formula, space group, system, method, result, lab value
rock salt indium arsenide, #225, +0.8% uniaxial strain along [110], PBEsol, ρ_calc 6.953 g/cc; average distance from each atom to its closest neighbor 2.825 angstrom; minimum first-shell coordination distance d_min of In 2.825 angstrom; distance from In to its farthest first-shell neighbor 2.832 angstrom; average strain perpendicular to the loading direction -0.266 %, unstrained InAs (F-43m): density 5.67 g/cm³
ZrGeSi2O8, #160, -, PBE, ρ_calc 2.255 g/cc; average distance from each atom to its closest neighbor 1.660 angstrom; unit-cell parameter a 5.608 angstrom; lattice parameter c 28.22 angstrom; mean bond length between the Zr site and its 4 nearest neighbours 1.936 angstrom, -
ordered Ta0.5Nb0.5C, #187, -, PBE, ρ_calc 10.75 g/cc; average distance from each atom to its closest neighbor 2.228 angstrom; unit-cell parameter a 3.146 angstrom; lattice parameter c 10.74 angstrom; mean bond length between the C site and its 6 nearest neighbours 2.260 angstrom, -
BeSe, P63/mmc, -, r2SCAN, ρ_calc 4.925 g/cc; average distance from each atom to its closest neighbor 2.458 angstrom; unit-cell parameter a 3.514 angstrom; lattice parameter c 5.548 angstrom; smallest separation between any beryllium atom and another atom 2.458 angstrom, "BeSe (sphalerite, F-43m): density 4.315 g/cm³"